Within r²SCAN, Ga3AlN2P2 (space group Pm, no. 6) is found to have a computed band gap of 0.53 eV.

Zr4SnC2Sb (space group P-6m2, no. 187) (at a pressure of 9 GPa) was studied in HSE06, where its computed band gap equals 0.00 eV.

Within revTPSS, HfZr3O8 (space group C2/m, no. 12) is found to have a computed band gap of 3.75 eV.

Cs2AuBi (space group Cmcm) (+3% biaxial strain in the (001) plane) was studied in DD-RSH-CAM, where its computed band gap equals 1.38 eV.